Computed values

scalar-relativistic LDA predicts that a single gas-phase pair of neutral Ni and Pt atoms (spin-polarized (unrestricted), lowest state found) (remark: unlike r2SCAN's) has a number of excess majority-spin electrons at a distance of 1.1 Å of 0.00, a number of excess majority-spin electrons at a distance of 1.2 Å of 0.00 and a number of excess majority-spin electrons at a distance of 1.3 Å of 0.00.
scalar-relativistic PBE0 gives an isolated pair of neutral He and Ba atoms (lowest electronic state found, spin-unrestricted) (remark: unlike r2SCAN's) a number of excess majority-spin electrons at a distance of 1 Å of 0.00 and a number of excess majority-spin electrons at a distance of 1.1 Å of 0.00.
scalar-relativistic r2SCAN gives a single gas-phase pair of neutral P and W atoms (spin-polarized (unrestricted), lowest state found) a number of excess majority-spin electrons at a distance of 0.25 Å of 1, a number of excess majority-spin electrons at a distance of 0.3 Å of 1, a number of excess majority-spin electrons at a distance of 0.35 Å of 1, a number of excess majority-spin electrons at a distance of 0.4 Å of 1, a number of excess majority-spin electrons at a distance of 0.45 Å of 1 and a number of excess majority-spin electrons at a distance of 0.5 Å of 1.
scalar-relativistic ωB97M-V gives an isolated pair of neutral Al and La atoms (lowest electronic state found, spin-unrestricted) (remark: unlike r2SCAN's) a number of excess majority-spin electrons at a distance of 0.25 Å of 4 and a number of excess majority-spin electrons at a distance of 2.4 Å of 0.00.
scalar-relativistic Hartree-Fock gives a single gas-phase pair of neutral Ga and I atoms (spin-polarized (unrestricted), lowest state found) (remark: unlike r2SCAN's) a number of excess majority-spin electrons at a distance of 0.6 Å of 2.
scalar-relativistic MP2 gives a single gas-phase pair of neutral Y and Cd atoms (spin-polarized (unrestricted), lowest state found) (remark: unlike r2SCAN's) a number of excess majority-spin electrons at a distance of 0.8 Å of 1, a number of excess majority-spin electrons at a distance of 0.9 Å of 1, a number of excess majority-spin electrons at a distance of 1 Å of 1 and a number of excess majority-spin electrons at a distance of 2.6 Å of 1.
scalar-relativistic r2SCAN gives an isolated neutral Cl–Cl atom pair (spin-polarized (unrestricted), lowest state found) a number of excess majority-spin electrons at a distance of 0.15 Å of 2, a number of excess majority-spin electrons at a distance of 0.2 Å of 2, a number of excess majority-spin electrons at a distance of 0.25 Å of 2, a number of excess majority-spin electrons at a distance of 0.3 Å of 2, a number of excess majority-spin electrons at a distance of 0.35 Å of 0.00 and a number of excess majority-spin electrons at a distance of 0.4 Å of 0.00.
scalar-relativistic Hartree-Fock gives a single gas-phase pair of neutral Mg and Ni atoms (spin-polarized (unrestricted), lowest state found) (remark: unlike r2SCAN's) a number of excess majority-spin electrons at a distance of 1.6 Å of 2.